Simulation summary

Formula; Symmetry; Case; Theory; Remark; Result; experiment
triiron aluminide; #225; -; v2-sregTM; -; "density of states within about 0.4 eV of the Fermi energy 0.931 states/eV per atom; spin polarization near EF -37.01 %; maximum local spin moment 2.329 Bohr magnetons"; ordered moment = 1.46 μB (for Fe, Fe II site, average)
In4Sb3Se; #121; -; r2SCAN+D3(BJ); -; density of states within about 0.4 eV of the Fermi energy 0.290 states/eV per atom; -
LaAg6Al6; #12; -; r²SCAN; -; density of states within about 0.4 eV of the Fermi energy 0.299 states/eV per atom; -
Ni6ZnSn; #187; -; HISS; -; "density of states within about 0.4 eV of the Fermi energy 0.228 states/eV per atom; spin polarization near EF -14.08 %; maximum local spin moment 0.760 Bohr magnetons"; -
Mg3Zn8Ga; Cm; neutral Zn vacancy (site 2 of 6), 36-atom cell; GGA-PBEsol; -; density of states within about 0.4 eV of the Fermi energy 0.296 states/eV per atom; -
PdGa; #198; Sn-on-Ga substitution (Sn(Ga)), 1/16 substitution; OFR2; -; density of states within about 0.4 eV of the Fermi energy 0.248 states/eV per atom; -
InSn3; #139; -; LDA; -; density of states within about 0.4 eV of the Fermi energy 0.502 states/eV per atom; -
MgRh2In; Fm-3m; -; OFR2; -; density of states within about 0.4 eV of the Fermi energy 0.354 states/eV per atom; -
YRh2Bi2; #59; -; revTPSS; -; density of states within about 0.4 eV of the Fermi energy 0.586 states/eV per atom; -
Si3CGe2; Imm2; neutral C vacancy, 30-atom cell; GGA-PBEsol; -; density of states within about 0.4 eV of the Fermi energy 0.165 states/eV per atom; -
Pt10GeSi4; #2; -; GGA-PBEsol; -; density of states within about 0.4 eV of the Fermi energy 0.243 states/eV per atom; -
ScZrNi4Al2; #187; -; HSE06; -; density of states within about 0.4 eV of the Fermi energy 0.496 states/eV per atom; -
Ti3Co2Pd2As4; #6; -; HSE03; -; density of states within about 0.4 eV of the Fermi energy 0.380 states/eV per atom; -
In3N2P; P3m1; Si substituting for In (site 3 of 6), 1 in 18; r2SCAN+rVV10+SOC; -; density of states within about 0.4 eV of the Fermi energy 0.061 states/eV per atom; -
Al8C3N4; R-3m; -; GGA-PBEsol; -; density of states within about 0.4 eV of the Fermi energy 0.090 states/eV per atom; -
ZrTi3Te8; #166; -; LDA; -; density of states within about 0.4 eV of the Fermi energy 0.542 states/eV per atom; -
Hg2NbF6; #162; neutral Hg vacancy (V(Hg)), 27-atom supercell; r²SCAN; -; density of states within about 0.4 eV of the Fermi energy 0.065 states/eV per atom; -
CrMoPt6; #187; -; r²SCAN; doubtful: two programs disagree under PBEsol; "density of states within about 0.4 eV of the Fermi energy 1.030 states/eV per atom; maximum local spin moment 3.357 Bohr magnetons; mixing energy relative to MoPt3 and CrPt3 in the P63/mmc structure -20.09 meV per atom"; -
SrHfZr2N4; R3m; Mo substituting for Zr (site 2 of 2), 1 in 8; HSE06; -; density of states within about 0.4 eV of the Fermi energy 0.180 states/eV per atom; -
RuNiAl12; Amm2; neutral H interstitial, 28-atom cell; r²SCAN; -; density of states within about 0.4 eV of the Fermi energy 0.365 states/eV per atom; -
Ti3TaS2Te5Se; #6; -; r2SCAN+D3(BJ); -; density of states within about 0.4 eV of the Fermi energy 0.495 states/eV per atom; -
Co2AuSe4; #141; -; r2SCAN+rVV10; -; density of states within about 0.4 eV of the Fermi energy 0.402 states/eV per atom; -
CdSn2ZnTe4; #2; -; r²SCAN; -; density of states within about 0.4 eV of the Fermi energy 0.253 states/eV per atom; -
Heusler MnCo2Sb; Fm-3m; -; r²SCAN; -; "density of states within about 0.4 eV of the Fermi energy 0.204 states/eV per atom; spin polarization near EF 90.46 %; maximum local spin moment 3.642 Bohr magnetons"; -